Simulation summary

We ran r2SCAN+rVV10 on the band of the bend of OH bonded to Si (the higher in wavenumber of 2 such; one mode per cell) at the reacting site before the step Hf-O-H* + SiMe3(NMe2) → Hf-O-SiMe3* + HNMe2 (earlier: HfCl4 binds at O-H and loses Cl as HCl, then H2O replaces the grafted group's Cl with OH, releasing HCl (three times)) on α-cristobalite SiO<sub>2</sub>(101) with a single-silanol density of 4.9 nm⁻² (simulation cell of 1.6 nm²) (remark: not checked against measurements) and found that its IR band intensity per simulation cell (electric field along the surface normal) is 37 km/mol.

When the band of the symmetric N-H stretch of hydrogen-bonded NH2 bonded to Si (one mode per cell) at the reacting site after the step N-H* + HfCl4 → N-HfCl3* + HCl on β-Si<sub>3</sub>N<sub>4</sub>(10-10) surface terminated with 4.5 NH<sub>2</sub> and 4.5 NH per nm² (simulation cell of 1.3 nm²) is calculated with rev-vdW-DF2 (remark: not checked against measurements; the product may have lower forms), the IR band intensity per simulation cell (electric field along the surface normal) is 1.6 km/mol.